Computed values

Q: What does r2SCAN+rVV10 give for a free-standing (-111) film of 6 cation layers cut from monoclinic (P21/c) HfO2 (bare, doped with 1 Mg for Hf and 1 O vacancy per 44 Å² cell, dopants in the second cation layer) (remark: not checked against measurements)?
A: The solution energy (taking up rock-salt MgO and giving off monoclinic HfO2) is 1.888 eV per Mg and the change in the vacuum level difference across the slab relative to the undoped slab (surface closer to the dopants minus surface farther away) is 0.17 eV.